PET-OMAD-S (machine-learned potential) gives TaNb3 in Fm-3m a transverse elastic wave velocity in the polycrystal of 1.386 km s⁻¹ and an elastic-constant Debye temperature TD of 180.4 K.
DFT (PBEsol) predicts that rhombohedral InAlN2 in #160 has a transverse elastic wave velocity in the polycrystal of 3.693 km s⁻¹ and an elastic-constant Debye temperature TD of 524.3 K.
PET-OMAD-S (machine-learned potential) predicts that tetragonal HfZrNi2Sn2 in #115 has a transverse elastic wave velocity in the polycrystal of 2.744 km s⁻¹ and an elastic-constant Debye temperature TD of 343.4 K.
DFT (PBEsol) gives rhombohedral BeZnSeTe in #160 (-1% biaxial strain in the (0001) plane) a transverse elastic wave velocity in the polycrystal of 2.555 km s⁻¹ and an elastic-constant Debye temperature TD of 303.2 K.
DFT (PBEsol) predicts that monoclinic La4O4SeS in #12 has a transverse elastic wave velocity in the polycrystal of 2.904 km s⁻¹, an elastic-constant Debye temperature TD of 357.1 K and a hole effective mass (harmonic mean over directions) of 1.122 m_0.
PET-OMAD-S (machine-learned potential) predicts that tetragonal Sr4H4BrCl3 in #107 has a transverse elastic wave velocity in the polycrystal of 2.502 km s⁻¹ and an elastic-constant Debye temperature TD of 308.3 K.
DFT (PBEsol) predicts that hexagonal Hf3TiB8 in #191 has a transverse elastic wave velocity in the polycrystal of 5.114 km s⁻¹ and an elastic-constant Debye temperature TD of 790.2 K.
DFT (PBEsol) gives tetragonal ScInN2 in #123 a transverse elastic wave velocity in the polycrystal of 4.301 km s⁻¹ and an elastic-constant Debye temperature TD of 621.5 K.
r2SCAN meta-GGA gives rhombohedral BaSiF6 in #166 (remark: doubtful: two programs disagree under PBEsol) a transverse elastic wave velocity in the polycrystal of 2.578 km s⁻¹.
DFT (PBEsol) gives tetragonal Sr2TeSe in #123 a transverse elastic wave velocity in the polycrystal of 2.278 km s⁻¹ and an elastic-constant Debye temperature TD of 234.1 K.
DFT (PBEsol) gives Ba4S3O in Pm-3m a transverse elastic wave velocity in the polycrystal of 2.450 km s⁻¹ and an elastic-constant Debye temperature TD of 262.5 K.
DFT (PBEsol) gives tetragonal Al2GaP2As in #119 a transverse elastic wave velocity in the polycrystal of 3.644 km s⁻¹ and an elastic-constant Debye temperature TD of 436.4 K.
DFT (PBEsol) gives trigonal SrGaGeH in #156 (+1% biaxial strain in the (0001) plane) a transverse elastic wave velocity in the polycrystal of 2.842 km s⁻¹ and an elastic-constant Debye temperature TD of 350.3 K.
DFT (PBEsol) predicts that Ga2AlP2N in I-4m2 has a transverse elastic wave velocity in the polycrystal of 3.773 km s⁻¹ and an elastic-constant Debye temperature TD of 486.7 K.
DFT (PBEsol) predicts that rhombohedral InAlO3 in #160 (+2.4% biaxial strain in the (0001) plane) has a transverse elastic wave velocity in the polycrystal of 3.827 km s⁻¹ and an elastic-constant Debye temperature TD of 568.8 K.
DFT (PBEsol) gives tetragonal Al2SbP in #115 a transverse elastic wave velocity in the polycrystal of 3.205 km s⁻¹ and an elastic-constant Debye temperature TD of 366.0 K.
PET-OMAD-S (machine-learned potential) gives cubic Sr4TeS3 in #221 a transverse elastic wave velocity in the polycrystal of 2.654 km s⁻¹ and an elastic-constant Debye temperature TD of 284.7 K.
PET-OMAD-S (machine-learned potential) gives orthorhombic ZrScNi4Si4 in #65 a transverse elastic wave velocity in the polycrystal of 3.287 km s⁻¹ and an elastic-constant Debye temperature TD of 460.6 K.
DFT (PBEsol) predicts that tetragonal TaNbRu2Sb2 in #115 has a transverse elastic wave velocity in the polycrystal of 2.659 km s⁻¹ and an elastic-constant Debye temperature TD of 331.8 K.
PET-OMAD-S (machine-learned potential) gives ScTiN2 in P4/mmm a transverse elastic wave velocity in the polycrystal of 5.957 km s⁻¹ and an elastic-constant Debye temperature TD of 905.0 K.
DFT (PBEsol) predicts that rhombohedral TaAl2B6 in #166 has a transverse elastic wave velocity in the polycrystal of 4.772 km s⁻¹ and an elastic-constant Debye temperature TD of 765.8 K.
PET-OMAD-S (machine-learned potential) predicts that cubic Zn4TeS3 in #215 has a transverse elastic wave velocity in the polycrystal of 2.476 km s⁻¹ and an elastic-constant Debye temperature TD of 297.6 K.
DFT-LDA predicts that tetragonal Ba2SeS in #123 has a transverse elastic wave velocity in the polycrystal of 2.284 km s⁻¹ and an elastic-constant Debye temperature TD of 237.0 K.
DFT (PBEsol) gives cubic La4PTe3 in #221 a transverse elastic wave velocity in the polycrystal of 2.215 km s⁻¹ and an elastic-constant Debye temperature TD of 233.8 K.
DFT (PBEsol) gives NaInSe2 in R-3m (+3.6% biaxial strain in the (0001) plane) a transverse elastic wave velocity in the polycrystal of 2.049 km s⁻¹ and an elastic-constant Debye temperature TD of 232.2 K.
PET-OMAD-S (machine-learned potential) predicts that monoclinic Ta2AsP in #7 has a transverse elastic wave velocity in the polycrystal of 2.890 km s⁻¹ and an elastic-constant Debye temperature TD of 378.3 K.
PET-OMAD-S (machine-learned potential) predicts that tetragonal Ba2TeSe in #123 has a transverse elastic wave velocity in the polycrystal of 1.873 km s⁻¹ and an elastic-constant Debye temperature TD of 183.4 K.
PET-OMat-S (machine-learned potential) predicts that tetragonal Cs2SnBr5Cl in #107 has a transverse elastic wave velocity in the polycrystal of 0.995 km s⁻¹ and an elastic-constant Debye temperature TD of 97.42 K.
DFT (PBEsol) predicts that cubic Zn3CdTe4 in #215 has a transverse elastic wave velocity in the polycrystal of 1.893 km s⁻¹ and an elastic-constant Debye temperature TD of 204.1 K.
DFT (PBEsol) predicts that zinc-blende GaAs (+1.2% uniaxial strain along [110]) has a transverse elastic wave velocity in the polycrystal of 2.849 km s⁻¹ and an elastic-constant Debye temperature TD of 331.5 K. Experimentally, unstrained GaAs (F-43m) has a transverse speed of sound of 3.35 km/s (single crystal, 300 K, piezoelectrically active shear mode). Experimentally, unstrained GaAs (zincblende, F-43m) has a Debye temperature of 344 K (300 K).
DFT (PBEsol) gives monoclinic Cu3InGa2O6 in #12 a transverse elastic wave velocity in the polycrystal of 2.873 km s⁻¹ and an elastic-constant Debye temperature TD of 422.3 K.
DFT (PBEsol) gives tetragonal Ga2AlBN4 in #111 a transverse elastic wave velocity in the polycrystal of 5.266 km s⁻¹ and an elastic-constant Debye temperature TD of 818.7 K.